Simulation summary

CrTeBr (Pmmn) was studied in DFT-HSE06, where its calculated band gap equals 0.00 eV.
Within DFT-HSE06, monoclinic RbAgPS3 (P21/c) is found to have a calculated band gap of 3.31 eV.
Within DD-RSH-CAM with spin-orbit coupling, KInTe2 (I4/mcm) is found to have a calculated band gap of 2.01 eV.
Within r2SCAN+rVV10, monoclinic Cs3ErS3 (C2/m) (remark: 4f levels left out) is found to have a calculated band gap of 2.78 eV.
tetragonal RbMg4P3 (P4/mmm) was studied in r2SCAN+rVV10, where its calculated band gap equals 1.59 eV.
rhombohedral Mg3MoO6 (R-3) was studied in DFT-HSE06, where its calculated band gap equals 3.84 eV.
Within DFT-HSE06, Rb2As3 (Fmmm) is found to have a calculated band gap of 0.96 eV.
tetragonal Cu3NbO4 (I-42m) was studied in DFT-HSE06, where its calculated band gap equals 1.38 eV.
monoclinic ErBiCl6 (C2) was studied in DFT-HSE06 (remark: 4f levels left out), where its calculated band gap equals 5.05 eV.
Pb2PoTe (R-3m) was studied in r2SCAN+rVV10, where its calculated band gap equals 0.78 eV.
Within DFT-HSE06, trigonal KNaTeO3 (P-3) is found to have a calculated band gap of 4.77 eV.
Within DFT-r2SCAN, LaGaBiSb (C2221) is found to have a calculated band gap of 0.00 eV.
rhombohedral Na3WO3F3 (R3) was studied in DFT-HSE06, where its calculated band gap equals 6.27 eV.
tetragonal Ca4Al6CrO16 (I-4) was studied in DFT-HSE06, where its calculated band gap equals 4.26 eV.
orthorhombic Sc3BO6 (Pnma) was studied in DFT-r2SCAN, where its calculated band gap equals 4.82 eV.
tetragonal YPt7Ge2 (I4/mmm) was studied in DFT-r2SCAN, where its calculated band gap equals 0.00 eV.
Within DFT-HSE06, ThSe2 (Pnma) is found to have a calculated band gap of 1.23 eV.
rhombohedral LiScSeS (R3m) was studied in DD-r2SCANH with spin-orbit coupling, where its calculated band gap equals 2.32 eV.
orthorhombic Ta8B11 (Imm2) was studied in DFT-r2SCAN, where its calculated band gap equals 0.00 eV.
Within DFT-r2SCAN, Ti4SnO10 (P-1) is found to have a calculated band gap of 2.29 eV.
Within r2SCANh, rhombohedral Sc6ReO12 (R-3) is found to have a calculated band gap of 1.46 eV.
rhombohedral ZrSn(BO3)2 (R-3) was studied in r2SCANh, where its calculated band gap equals 4.49 eV.
Within DFT-r2SCAN, cubic La3Sc5O12 (Ia-3d) is found to have a calculated band gap of 4.17 eV.
Rb2LiScCl6 (Fm-3m) was studied in DFT-HSE06, where its calculated band gap equals 5.35 eV.